DFT results

gas-phase reaction WCl5(SH) → WCl5 + SH
functional: PBE0-D3(BJ)
r(W-S), leaving ligand, reactant geometry: 2.365 Å
total bond order to the leaving ligand (Wiberg-Mayer analysis): 1.08
relaxed force constant of the bond that breaks: 208 N/m
net Bader charge on the leaving group in the reactant: -0.26 e
electronic dissociation energy to unrelaxed fragments: 240 kJ mol⁻¹

the gas-phase reaction WCl5(SMe) → WCl5 + SMe
functional: PBE0-D3(BJ)
r(W-S), leaving ligand, reactant geometry: 2.333 Å
total bond order to the leaving ligand (Wiberg-Mayer analysis): 1.14
relaxed force constant of the bond that breaks: 197 N/m
net Bader charge on the leaving group in the reactant: -0.17 e
electronic dissociation energy to unrelaxed fragments: 249 kJ mol⁻¹